DFT results

When hexagonal CaCdOS (P6_3mc, hexagonal) (cell parameters taken from CaCdOSe) is calculated with r²SCAN, the static permittivity is 12.7. We ran HISS on trigonal MoWSi2C4 (P3m1, trigonal) and found that its calculated band gap is 0.00 eV. When Hf2ZrPtSe7Te (Pm) is calculated with r²SCAN+rVV10 (remark: doubtful: it includes the strain energy of another functional's geometry), the energy of formation is -1.16 eV/atom. As measured, AlAsO4 (P3121) has a formation enthalpy of -1431.1 kJ/mol, or -2.4721 eV/atom (298.15 K). We ran r²SCAN on monoclinic AlAsO4 (P2_1, monoclinic) and found that its energy of formation is -2.15 eV/atom. We ran vdW-DF3-opt2 on tetragonal Ta4Nb3W (P4/mmm, tetragonal) and found that its volume is 17.5 Å³/atom. We ran HSE on trigonal SrGeSeO6 (P312, trigonal) and found that its calculated smallest direct gap is 4.917 eV. When monoclinic AcCuF6 (C2/m, monoclinic) (under 10 GPa pressure) is calculated with SCAN+rVV10, the net moment is 0.00 μB/atom. We ran r²SCAN on pyrochlore Lu2Ti2O7 (Fd-3m, cubic) (under uniaxial strain of -0.5% in the [001] direction) and found that its calculated smallest direct gap is 3.096 eV. We ran TPSS on YV2Al4 (I4/mmm) and found that its volume is 16.6 Å³/atom. We ran r²SCAN on monoclinic MgGa2S2Te2 (C2, monoclinic) and found that its static permittivity is 9.4. When trigonal In2ZrBr6 (P-3m1, trigonal) is calculated with LDA, the hole mass (harmonic mean over directions) is 0.702 m_e. When monoclinic Al2Si2O7 (C2/m, monoclinic) is calculated with SevenNet-l3i5 (machine-learned potential), the elastic Debye temperature is 691.6 K.